DFT results

V3Cr4W (Im-3m) by MACE-MPA-0 (machine-learned potential) -> mixing energy relative to V3W5 and V3Cr5 in the Im-3m structure -28.66 meV per atom, ν (Hill average) 0.331, longitudinal wave velocity of the polycrystalline aggregate 7.029 km s⁻¹, transverse acoustic velocity v_T in polycrystalline form 3.532 km s⁻¹, Debye temperature from elastic constants 502.4 K
V3Cr3W2 (R-3m) by AM05 (remark: doubtful: it includes the strain energy of another functional's geometry) -> mixing energy relative to V3W5 and V3Cr5 in the Im-3m structure 48.40 meV per atom